At the PBEsol+DMFT level, Mg<sub>2</sub>Mn<sub>2</sub>SeTe<sub>3</sub> (#115) (remark: not the ground state) shows a maximum PM-phase persistent d-shell moment of 4.835 μ_B and a maximum equal-time d-shell moment of 4.852 μ_B.
According to hybrid DFT (HSE06), AlInGaBAs<sub>4</sub> (#6) has a calculated band gap of 0.93 eV.
At the hybrid DFT (HSE06) level, Ca<sub>2</sub>SnO<sub>4</sub> (#55) (-1.5% biaxial strain in the (001) plane) shows a largest Ca–ligand distance in the first coordination shell of 2.740 angstrom and a lattice strain Δd/d<sub>0</sub> of the (001) planes of 0.893 %.
According to DFT (PBEsol), Pb<sub>5</sub>Se<sub>4</sub>Te (#166) (at 2 GPa) has a volume of 28.3 Å^3/atom.
At the GW (G0W0 from HSE06) level, BaPdO3 (P63mc) shows a calculated band gap of 3.89 eV.
According to MACE-MPA-0 (machine-learned potential), GaAl<sub>2</sub>N<sub>3</sub> (#71) (+1.5% biaxial strain in the (010) plane) has an elastic strain energy of 3.836 meV/atom and a mean biaxial stress (tension positive) of 4.477 GPa.
At the SCAN+rVV10 level, V6Mo3MnCr2 (Cmmm) (+2.4% uniaxial strain along [010], other dimensions held) shows a N(E) within ~0.4 eV of E<sub>F</sub> of 0.784 states/eV per atom.
According to r2SCAN+D3(BJ), ZnCdAl4O8 (C2/m) has an electron effective mass of 0.33 m0.
At the hybrid DFT (HSE06) level, FrLuTe<sub>2</sub> (#194) shows a calculated direct band gap of 2.277 eV.
At the r2SCAN+rVV10 level, M-type LuTaO<sub>4</sub> (-1.5% uniaxial strain along [001], other dimensions held) shows an elastic strain energy of 3.181 meV/atom and a stress along the uniaxial loading direction (positive for tension) of -5.875 GPa.
According to PBEsol+SOC, MnWF6 (R-3) has a highest spin moment of any atom of 4.481 μ_B and a maximum absolute site-resolved orbital moment m<sub>orb</sub> of 0.653 μ_B.
According to r2SCAN+rVV10, BaZrWO<sub>6</sub> (#149) has a volume of 15.7 Å^3/atom.
At the hybrid DFT (HSE06) level, MgZnCd2TeSe3 (Cm) shows a calculated band gap of 1.66 eV.
According to DFT (PBEsol), TiPS (#129) (on the lattice of ZrPS) has a N(E) within ~0.2 eV of E<sub>F</sub> of 0.527 states/eV per atom, a Drude ħω_p (rms average over x, y and z) of 3.860 eV, an intraband plasma frequency ω<sub>p</sub> (E ∥ ab) of 4.581 eV, a Drude plasma frequency for light polarized along c of 1.650 eV, a (ρλ)_avg over directions of 15.32 10⁻¹⁶ Ω m² and a ρλ perpendicular to the c-axis of 11.29 10⁻¹⁶ Ω m².
According to DFT (r2SCAN), K<sub>3</sub>NbS<sub>4</sub> (#217) (on the lattice of Tl3NbS4) has an average distance from each atom to its closest neighbor of 2.615 angstrom and a mean K-site bond distance (CN = 4) of 3.157 angstrom.
According to DFT (PBEsol), Ca<sub>2</sub>ZnNSb (#123) has a bulk modulus B<sub>0</sub> of 70 GPa.